Computed values

At the TASK level, hydrogen interstitial close to the amorphous Al₂O₃/amorphous InGaZn₄O₇ interface (6.9 Å into the amorphous InGaZn4O7 from interface 2, bonded to 1 O at charge +1, bonded to 1 In + 1 Zn at charge -1) (remark: one site in one model; the glass itself may hold the carrier; includes a wider rearrangement of the stack; the same calculation in HSE06 missed its lab check) shows a transition level above valence band of amorphous InGaZn4O7 (+1/-1) of 2.08 eV.
At the HISS level, an O vacancy with added NH near the a-HfO₂/a-InGaZn₄O₇ interface (0.2 Å into the amorphous HfO2 from interface 1) (remark: one site in one model; a metastable level in HSE06; the glass itself may hold the carrier; the passivant doesn't stay bonded at the defect; includes a wider rearrangement of the stack; the same calculation in HSE06 missed its lab check) shows a transition level above valence band of amorphous InGaZn4O7 (+3/+2) of 2.90 eV and a transition level above valence band of amorphous InGaZn4O7 (+2/+1) of 3.35 eV.